{"formula": "monoclinic Na2MgZrSe4", "sg": "P2/m, No. 10", "case": "+0.5% biaxial strain in the (010) plane", "xc": "r2SCAN", "lattice constant a [Å]": 6.854, "lattice constant b [Å]": 3.926, "lattice constant c [Å]": 7.271, "density [g/cm³]": 4.265, "mean distance to the nearest neighbour [Å]": 2.775, "shortest distance from Se to its first shell of neighbours [Å]": 2.694}
{"formula": "hexagonal Ta3Ti3Ge2Si", "sg": "P-62m, No. 189", "xc": "PBEsol", "remark": "without LO-TO splitting", "highest zone-center phonon [cm⁻¹]": 497}